transition-state theory on r2SCAN+rVV10 (no better than guessing on published processes) run on Si(100)-(2×1), with one H on each dimer atom versus methylated amorphous SiO2 (a model of SiOCH), with 2.8 Si-CH3 and 1.4 OH per nm², initial uptake of Si2Cl6 with no inhibitor, precursor at 10 Pa (remark: this method missed its lab check on sticking probabilities; first steps on ideal surfaces, not a film's selectivity; one patch of a glass that a learned potential made; the limits are for a further step that takes 1 s or no time; the slab may have a lower form; this approach missed its lab check on selectivity) finished: lower bound on log10 of the ratio of the uptake rate on H-terminated Si to that on SiOCH at 250 °C = -9.5, lower bound on log10 of the ratio of the uptake rate on H-terminated Si to that on SiOCH at 400 °C = -7.1, lower bound on log10 of the ratio of the uptake rate on H-terminated Si to that on SiOCH at 550 °C = -5.6, log10 uptake rate ratio (H-terminated Si/SiOCH, 250 °C, upper bound) = -6.4, log10 uptake rate ratio (H-terminated Si/SiOCH, 400 °C, upper bound) = -4.7, log10 uptake rate ratio (H-terminated Si/SiOCH, 550 °C, upper bound) = -3.6